First-principles data

## Ag2 Al3 in P1, no. 1
r2SCAN meta-GGA results
width of the photon-energy range with hyperbolic dispersion: 0.00 eV
avg. Im ε$_{inter}$ for λ from 800 to 2500 nm: 63